Simulation summary

Crystal & Symmetry & System & Method & Result \\
\hline
LiCa3SiS3 & I-43m & - & HSE & calculated bandgap 2.08 eV \\
Ti2TaBi & P4/nmm & (001) surface & r2SCAN+rVV10 & specific surface energy 0.27 J/m2 \\
ZnTe(11-20) surface & P63mc & slab: large & the study of adsorption in HSE06+D4 (starting from r2SCAN+rVV10's structures) & adsorption energy E_ads of CO calculated using HSE06 with the D4 dispersion correction -0.36 eV \\
Na2CaCu2Ge2Se6 & C2 & - & the study of doping limits (r2SCAN+rVV10, against HSE06's band edges) & VBM-referenced Fermi energy at the hole-doping limit 0.88 eV; n-type pinning energy below the CBM 1.18 eV; lesser of the p-type doping limit above E_V and the n-type doping limit below E_C 0.88 eV \\
LuBi2Cu3O3Se3 & Pmmn & - & r²SCAN & average volume per atom 16.8 Å^3/atom \\
ScNi4Ge & Cccm & - & r²SCAN & E_form -0.43 eV atom⁻¹ \\
Ag3HgRu4O12 & R3m & - & r²SCAN & magnetic moment per atom 0.25 μ_B/atom \\
CaY2Hf3Te3 & I4/mmm & - & r²SCAN & average volume per atom 26.9 Å^3/atom \\